Calculated properties

HfO<sub>2</sub> with a four-coordinated vacancy next to tin under Δμ(O) = −2 eV conditions was studied in VASP (HSE06 single points, Freysoldt), where its depth of the first electron equals 2.55 eV and its optical depth of the first electron equals 4.35 eV.